With HSE06 on r2SCAN geometries, we obtain for the (0001) intrinsic stacking fault with ...ABABCBCB... stacking in cadmium sulfide in P63mc (3% compressive strain normal to the plane, including the work done against the constant normal stress, periodic repeat of 49 Å) (remark: not checked against measurements) a theoretical band gap narrowing of 0.016 eV, a valence band edge relative to the perfect crystal's of 0.006 eV, a conduction band edge relative to the perfect crystal's of -0.010 eV and a theoretical band gap without the fault of 2.278 eV.
With r2SCAN-D4//ωB97X-D3(BJ), we obtain for the gas-phase ion-pair formation e⁻ + GaMe2(CH2Ph) → GaMe2⁺ + CH2Ph⁻ + e⁻ (remark: not checked against measurements) a thermochemical threshold energy at 0 K of 7.70 eV.
With PBEsol, we obtain for wurtzite AlN:Hf with 18.8% cation-site substitution and 6.25% of cation sites vacant for charge compensation (stress-free, Al36Hf9N48 SQS supercell, one configuration) (remark: not checked against measurements) a lattice constant a of 3.227 Å and a lattice constant c of 4.936 Å.
Calculations on Li/Ga co-substituted wurtzite ZnO with cation-site fractions of 8.33% Li and 8.33% Ga (stress-free, Zn40Li4Ga4O48 SQS supercell, one configuration) with r2SCAN+rVV10 yield an effective coordination number of Zn of 3.9, a mean bond length of Zn of 1.961 Å, an effective coordination number of Li of 4.0, a mean bond length of Li of 1.955 Å, an effective coordination number of Ga of 4.0 and a mean bond length of Ga of 1.865 Å.
With a collision-limit estimate on PBE0-D3(BJ), we obtain for the gas-phase reaction GaCl(OiPr)2 → Ga(OiPr)2 + Cl (remark: not checked against measurements) a log10 of an upper bound on the high-pressure rate constant in s⁻¹ (200 °C) of -29.1, a log10 of an upper bound on the high-pressure rate constant in s⁻¹ (300 °C) of -21.2 and a log10 of an upper bound on the high-pressure rate constant in s⁻¹ (400 °C) of -15.5.
Calculations on an O atom (bonded to 1 In and 2 Ga; 3.08 Å from the defect) at interstitial H (charge -1; as H on metal; nearest metals Zn at 1.7 Å, Ga at 1.9 Å, Ga at 2.5 Å, Ga at 2.8 Å and Zn at 3.1 Å) in amorphous mixed oxide of indium, gallium and zinc in the atomic proportions 1:2:1 with HSE06 on r2SCAN geometries (remark: such values missed their lab check; a learned potential made the glass; usually not the lowest form at this charge; includes a lasting rearrangement of the glass) yield a quadrupole coupling C_Q of ¹⁷O of 5.79 MHz.
Calculations on outward diffusion of H at the Al-terminated Al3Ti(110) surface (1.4 H atoms/nm², from its most stable site up to 2.15 Å deep to that on the surface) with BEEF-vdW on rescaled rev-vdW-DF2 geometries (remark: not checked against measurements) yield an overall barrier (without zero-point energy) of 0.24 eV.
Calculations on orthorhombic antipolar ZrO2 (space group No. 61, Pbca) containing cerium on 18.8% of its cation sites (stress-free, Zr26Ce6O64 SQS supercell, one configuration) with PBEsol yield a shortest edge of the pseudocubic cell of 5.118 Å, a middle edge of the pseudocubic cell of 5.151 Å and a longest edge of the pseudocubic cell of 5.290 Å.
With r2SCAN, we obtain for an O atom (bonded to 1 Ga and 2 Zn; to 1 Ga and 3 Zn without the defect; 2.98 Å from the defect) at interstitial H (charge -1; as a hydroxyl; nearest metals Zn at 2.4 Å, Zn at 2.5 Å, Zn at 2.6 Å, Zn at 2.8 Å and Ga at 2.8 Å) in amorphous Ga-Zn oxide (Ga:Zn = 2:1) (remark: not checked against measurements; a learned potential made the glass; metals trap two of the electrons, and in HSE06 such forms are almost never as stable as charge +1; includes a lasting rearrangement of the glass; without the cell's charged background, about 0.2 eV higher per unit of positive charge; with the core hole its sign may differ) an initial-state O 1s binding-energy shift (relative to its element's mean in the defect-free film) of -0.86 eV and an initial-state O 1s binding-energy shift (relative to the same atom without the defect) of -0.58 eV.
Calculations on Sn on Si's site in diamond cubic Si in Fd-3m (in its lowest form at each charge) with HSE06 yield an isotropic principal value of the elastic dipole (positive if it expands the crystal) (charge 0) of 7.1 eV.
Calculations on the reaction IrO2Br(g) + e⁻ → IrOBr⁻(g) + O(g) with PBE0-D3(BJ)//ωB97X-D3(BJ) (remark: not checked against measurements; a ground state's spin is unsure) yield a thermochemical threshold energy at 0 K of 2.22 eV.
Calculations on Zn at an interstitial site (Zn_i) in aluminum nitride (q = +2, without phonon-carrier scattering, orientational average) with PBEsol (partly with r2SCAN force constants) + T-matrix and Boltzmann transport (remark: the same calculation in r2SCAN missed its lab check on dopants that give free carriers; the defect's scattering is probably a little low) yield a threshold defect concentration (lowering the lattice thermal conductivity at 300 K by 10%) of 2.8e+18 cm⁻³ and a threshold defect concentration (lowering the lattice thermal conductivity at 300 K by 50%) of 4.3e+19 cm⁻³.
With rev-vdW-DF2, we obtain for an ordered monolayer of the phosphonic acid C4H11O3P (R-PO(OH)2 → RPO3H* + ½ H2, R = butyl) on bare Ru(0001) substrate (areal density 3.97 nm⁻², 1-molecule supercell) (remark: not checked against measurements) a reaction energy per molecule (from the uncoated surface and the gas, negative if favourable) of -2.30 eV, a reaction energy per area (from the uncoated surface and the gas, negative if favourable) of -9.1 eV/nm² and a work function of the uncoated surface of 5.35 eV.
Calculations on an adlayer of tmm on Ru/Si-terminated CsCl-type RuSi(110) (0.97 nm² cell, tmm: trimethylenemethane) with rev-vdW-DF2 yield a work function (4.1 per nm²) of 4.34 eV, a mean Bader charge per adsorbate (4.1 per nm²) of -0.80 e, a work function (5.1 per nm²) of 4.42 eV and a mean Bader charge per adsorbate (5.1 per nm²) of -0.93 e.
Calculations on the band of the Hf-O stretch of OH bonded to Hf (one mode per cell) at the reacting site after the step O-HfCl3* + H2O → O-HfCl2(OH)* + HCl (earlier: HfCl4 binds at O-H and loses Cl as HCl) on (101) surface of α-cristobalite SiO2 with 4.9 Q³ silanols/nm² (in-plane cell area of 1.6 nm²) with rev-vdW-DF2 (remark: the product may have lower forms) yield a mean length of the stretching bonds of 2.004 Å.
Calculations on an O atom (bonded to 4 In; 3.06 Å from the defect) at an O vacancy holding one H (charge +1; as H on metal; the missing O was bonded to 3 In; nearest metals In at 2.0 Å, In at 2.3 Å, In at 2.4 Å, In at 3.1 Å and In at 3.6 Å) in amorphous mixed oxide of indium, gallium and zinc in the atomic proportions 10:1:1 with HSE06 on r2SCAN geometries (remark: such values missed their lab check; a learned potential made the glass; the sign means little, as η is near 1) yield a quadrupole coupling C_Q of ¹⁷O of -2.77 MHz.